DFT results

| crystal | space group | case | theory | remark | result | expt. |
|---|---|---|---|---|---|---|
| monoclinic Cd6S3SeTe2 | C2/m, monoclinic | - | PET-OMat-S (machine-learned potential) | - | volume 24 Å³ per atom | - |
| tetragonal SrTaNO2 | I4cm, tetragonal | - | DFT-r2SCAN | - | mean electron mass 0.56 electron masses | - |
| tetragonal LaCu2SnGe | I4mm, tetragonal | - | DFT-r2SCAN | - | energy of formation -0.5 eV per atom | - |
| Cs2RhClBr5 | I4mm | - | OFR2 | - | energy of formation -1.3 eV per atom | - |
| tetragonal ordered In0.5Ga0.5Te | P4/mmm, tetragonal | P = 6 GPa | DFT-PBEsol | doubtful | mean Fermi velocity 8.409 10⁵ m/s | - |
| FeAl2Si | P63/mmc | - | DFT-PBEsol | - | volume 13 Å³ per atom | - |
| trigonal NaGeP | P3m1, trigonal | - | DFT-PBEsol | - | elastic constant C13 15.98 GPa; elastic constant C33 61.45 GPa; elastic constant C44 15.32 GPa; Poisson's ratio (Hill average) 0.239; longitudinal speed of sound in a polycrystal 4.857 km/s; transverse speed of sound in a polycrystal 2.845 km/s | - |
| trigonal Al2AuCu9 | P-3m1, trigonal | - | WC | - | density of states within about 0.4 eV of the Fermi level 0.297 states/eV per atom | - |
| hexagonal Mn3Co | P63/mmc, hexagonal | - | DFT-HSE06 | doubtful: a missing or small moment may come from starting with too little spin, or none; without LO-TO splitting | top optical phonon 332 cm⁻¹ | - |
| tetragonal InGa2AsP2 | I-4m2, tetragonal | - | DFT-PBEsol | - | hole mass (harmonic mean over directions) 0.128 m_e; shear modulus (Hill average) 41.52 GPa; Young's modulus (Hill average) 104.6 GPa; elastic constant C11 135.2 GPa; elastic constant C12 27.83 GPa | - |
| monoclinic Sc2SSe2 | C2/m, monoclinic | - | DFT (LDA) | - | volume 21 Å³ per atom | - |
| orthorhombic La4RuIr | Cmmm, orthorhombic | - | vdW-DF | - | density of states within about 0.2 eV of the Fermi level 0.680 states/eV per atom | - |
| tetragonal Zr3Ni2Ga | P4/mmm, tetragonal | - | HISS | - | density of states within about 0.2 eV of the Fermi level 0.676 states/eV per atom | - |
| Be5Hf | P6/mmm | - | DFT-PBEsol | - | density of states within about 0.2 eV of the Fermi level 0.251 states/eV per atom; shear modulus (Hill average) 122.4 GPa; Young's modulus (Hill average) 282.0 GPa; elastic constant C11 268.6 GPa; elastic constant C12 87.43 GPa; elastic constant C13 54.39 GPa | - |
| rhombohedral graphite (C) | - | P = 3 GPa | GFN1-xTB (tight binding) | doubtful: the k-mesh, or the interpolation on it, may be too coarse; without LO-TO splitting | top optical phonon 1506 cm⁻¹ | C (diamond, Fd-3m) at ambient pressure: highest zone-centre phonon 1332 cm⁻¹ (single crystal, T2g, Raman) |
| KAuS2 | P4/mbm | - | PBEsol+D3(BJ) | - | mean electronic relative permittivity 6.534; long-wavelength refractive index (mean over directions) 2.556 | - |
| tetragonal Na2SrSbF | P4/mmm, tetragonal | - | PET-MAD-S 1.6 (machine-learned potential) | - | elastic constant C44 27.02 GPa; Poisson's ratio (Hill average) 0.166; longitudinal speed of sound in a polycrystal 4.654 km/s; transverse speed of sound in a polycrystal 2.946 km/s; elastic Debye temperature 339.4 K | - |
| cubic ordered Mg0.5Zn0.5Lu | Fm-3m, cubic | - | DFT-PBEsol | - | resistivity at 300 K 47 μΩ cm | - |
| trigonal Ca3Se2Te | P-3m1, trigonal | - | PBEsol+D3 | - | mean electron mass 0.35 electron masses | - |
| tetragonal TiRu2RhAl2 | P4mm, tetragonal | - | DFT-r2SCAN | - | resistivity from phonons at 300 K (in the basal plane) 9.028 μΩ cm; resistivity from phonons at 300 K (along c) 7.165 μΩ cm; electron-phonon coupling constant λ 0.167; electrons' mean free path at 300 K 18.55 nm | - |
| Zr6RhNi | Pm-3 | on the lattice of Nb6RhNi | DFT-r2SCAN | - | mean distance to the nearest neighbour 2.595 Å; mean distance from the Zr site to its 14 nearest neighbours 2.970 Å | - |
| tetragonal ordered Hf0.5Zr0.5VSi | I4mm, tetragonal | - | DFT-r2SCAN | without LO-TO splitting | top optical phonon 381 cm⁻¹ | - |
| orthorhombic TaRh2 | Cmmm, orthorhombic | - | r2SCAN-L | - | density of states within about 0.2 eV of the Fermi level 0.502 states/eV per atom | - |
| monoclinic Ni2InF8 | C2/m, monoclinic | - | r2SCAN+rVV10 | not the ground state | mean distance from the Ni site to its 4 nearest neighbours 1.903 Å | - |
| Ni2AgIn | P4/mmm | - | LDA+SOC | - | density of states within about 0.2 eV of the Fermi level 0.321 states/eV per atom | - |
| tetragonal ReNCl4 | I4, tetragonal | P = 2 GPa | DFT (LDA) | without LO-TO splitting | top optical phonon 979 cm⁻¹ | - |
| tetragonal ordered Cs0.5Rb0.5CaAs | P4mm, tetragonal | - | DFT-PBEsol | - | bulk modulus 22 GPa | - |
| orthorhombic ordered Al0.6In0.4As | Imm2, orthorhombic | - | DFT-r2SCAN | - | mean electron mass 0.10 electron masses | - |
| rhombohedral Mg4SnSe2Te3 | R3m, rhombohedral | - | DFT-HSE06 | - | volume 25 Å³ per atom | - |
| trigonal Li2BaO2 | P-3m1, trigonal | - | BEEF-vdW | - | mean electron mass 0.79 electron masses | - |
| trigonal In2Se | P-3m1, trigonal | - | MACE-MPA-0 (machine-learned potential) | - | volume 29 Å³ per atom | - |
| rhombohedral CaCdZn2Te4 | R3m, rhombohedral | - | DFT-r2SCAN | - | density 4.891 g/cm³; mean distance to the nearest neighbour 2.725 Å; lattice constant a 4.508 Å; lattice constant c 45.94 Å; mean distance from the Ca site to its 4 nearest neighbours 3.001 Å | - |